Calculations on Al3 Ir2 La1 (P6/mmm) with r2SCAN meta-GGA yield an unscreened Drude plasma energy of 4.90 eV, a minimum unscreened plasma energy over polarizations of 3.17 eV, a position of the lowest plasmon resonance of 15.55 eV, a localized surface plasmon resonance quality factor −ε_1/ε_2 at 633 nm of 0.39, a solar energy absorption of an opaque layer of 41 % and a daylight transmission at 10 nm thickness of 37 %.